r2SCAN run on orthorhombic FeVO4 (Pnc2), Pb dopant on a Fe site, 1 of 4 replaced (remark: not the ground state) finished: lattice constant a = 4.892 Å, lattice constant b = 4.541 Å, lattice constant c = 5.679 Å, mean distance from the doped site to its 6 nearest neighbours = 2.178 Å, change in volume per atom = 5.061 %
WC run on Na4LiI5 (Immm), (010) surface, 12.7 Å film finished: ionization potential = 5.89 eV
TM run on trigonal In2PSb (P-3m1), (10-10) surface, t_film = 6.9 Å finished: work function = 4.00 eV
vdW-DF2 run on Ga6AlP6As (R3m), neutral P-on-Ga antisite (site 5 of 6), 42-atom cell (remark: doubtful) finished: theoretical widest gap near the Fermi level = 0.269 eV
r2SCAN+SOC run on Pb3Sn2SeTe4 (I4/mmm), (100) surface, 8.9 Å film (remark: doubtful: it includes the strain energy of another functional's geometry) finished: surface energy = 0.21 J/m²
r2SCAN run on trigonal BaCa2MgSnSiO8 (P3) finished: volume = 13.5 Å³ per atom
LAK run on tetragonal CoAlGe (P4/nmm) finished: density of states within about 0.4 eV of the Fermi level = 0.615 states/eV per atom
r2SCAN+rVV10 run on tetragonal ZrNi2Si2 (I4/mmm), Pd dopant on a Ni site, 1 of 10 replaced finished: density of states within about 0.4 eV of the Fermi level = 0.571 states/eV per atom
rVV10 run on orthorhombic UNi3Pt2 (Imm2) finished: density of states within about 0.4 eV of the Fermi level = 1.654 states/eV per atom, energy of mixing from UPt5 and UNi5 in the F-43m structure = 12.73 meV/atom
HSE06 run on Al5As3Sb2 (R3m), (11-20) surface, 8.3 Å film finished: mean distance to the nearest neighbour = 2.481 Å, distance between the film's outermost nuclei = 7.215 Å, shortest distance between two atoms = 2.422 Å
HSE12s run on orthorhombic MnFeGe (Pmmn), (0 1 0) surface, t_film = 9.4 Å finished: density of states within about 0.2 eV of the Fermi level = 0.303 states/eV per atom, spin polarisation near the Fermi level = 3.63 %, largest spin moment on one atom = 4.420 μB
HSE06 run on tetragonal Zr3GeO8 (I-42m), Pd dopant on a Zr site (4-fold site), 1 of 12 replaced finished: substitution energy = 11.32 eV
MS1 run on cubic ScZrPtPd (F-43m), (1 1 0) surface, t_film = 7.0 Å (remark: doubtful: it includes the strain energy of another functional's geometry) finished: surface energy = 1.32 J/m²
HISS run on Co3PtPd2, (100) slab, ≈11-Å-thick layer with the outermost Pd substituted by Cu, indices in the ordered crystal's lattice basis finished: density of states within about 0.2 eV of the Fermi level = 0.247 states/eV per atom, spin polarisation near the Fermi level = -15.53 %, largest spin moment on one atom = 2.390 μB
PBEsol run on SnSi4C3Ge2 (P3m1) finished: density of states within about 0.4 eV of the Fermi level = 0.184 states/eV per atom
PET-OMat-S (machine-learned potential) run on Rh5PtNi2 (Cm) finished: shear modulus (Hill average) = 111.4 GPa, Young's modulus (Hill average) = 286.8 GPa, highest zone-centre vibration of the computed cell = 246.0 cm⁻¹, Poisson's ratio (Hill average) = 0.287, longitudinal speed of sound in a polycrystal = 5.427 km/s, transverse speed of sound in a polycrystal = 2.968 km/s
HSE06 run on monoclinic SrFeO2Cl (C2/m), (1 1 0) surface, t_film = 10.8 Å (remark: not the ground state) finished: theoretical band gap = 2.81 eV
PBEsol run on karrooite (MgTi2O5), In dopant on a Mg site, 1 of 6 replaced (remark: doubtful: the moment doesn't fit the electron count, so bands are partly filled on this k-mesh) finished: net spin moment of the cell = 0.667 μB, largest spin moment on one atom = 0.050 μB
PBEsol run on orthorhombic Ag2GeO3 (Cmc21), (1 0 0) surface, t_film = 9.7 Å finished: ionization potential = 5.63 eV
r2SCAN run on tetragonal TiTa (P4/mmm), neutral vacant Ta site (14-fold site), in the titanium-rich limit, using a cell of 32 atoms finished: formation energy = 2.13 eV
r2SCAN run on monoclinic Y3Fe2Ge7 (P2/m), Si dopant on a Ge site (site 4 of 4), 1 of 14 replaced finished: density of states within about 0.4 eV of the Fermi level = 0.537 states/eV per atom
r2SCAN run on orthorhombic W3Rh5 (Amm2), neutral vacant W site (site 3 of 3), in the rhodium-rich limit, using a cell of 32 atoms finished: formation energy = 1.73 eV
vdW-DF3-opt1 run on trigonal BeCdHgS3 (P3m1) finished: hole mass (harmonic mean over directions) = 0.302 m_e
vdW-DF2 run on tetragonal antiperovskite Li2HOCl, neutral vacant Cl site, calculated in a cell of 40 atoms finished: net spin moment of the cell = 1 μB, largest spin moment on one atom = 0.127 μB
PBEsol+D3(BJ) run on Na5Cl4Br (C2/m) (remark: doubtful: it includes the strain energy of another functional's geometry) finished: formation energy = -1.91 eV per atom
MS-PBEl run on rhombohedral Hf3ZrCN2 (R3m), P dopant on a N site (next to 6 Hf), 1 of 8 replaced finished: density of states within about 0.4 eV of the Fermi level = 0.457 states/eV per atom
r2SCAN run on orthorhombic In7NP6 (Imm2), neutral vacant In site (site 3 of 4), calculated in a cell of 28 atoms finished: largest shift of a host atom = 0.405 Å
r2SCAN+SOC run on tetragonal TiAgAl2 (P4mm), (1 1 0) surface, t_film = 6.3 Å finished: work function = 4.17 eV
SCAN run on rhombohedral Ca2AlGa3B4O14 (R3) (remark: doubtful: it includes the strain energy of another functional's geometry) finished: formation energy = -2.72 eV per atom
PBEsol run on monoclinic TaNbO5 (P21/m) finished: theoretical smallest direct gap = 2.751 eV
HSE06 run on monoclinic ZnWO4 (P21/c), (0 1 0) surface, t_film = 9.3 Å finished: electron affinity = 4.06 eV
r2SCAN run on rhombohedral Ta2Nb5 (R-3m), (10-11) surface, t_film = 7.9 Å finished: mean distance to the nearest neighbour = 2.683 Å, distance between the film's outermost nuclei = 6.637 Å, shortest distance between two atoms = 2.563 Å